DFT results

We ran r²SCAN+rVV10 on Sn adatom at a close-packed Rh(100) step (remark: the program warned about an electronic state; the slab's magnetism may be an artefact) and found that its total-energy difference, adatom at the base of the step minus adatom on the terrace is -0.402 eV.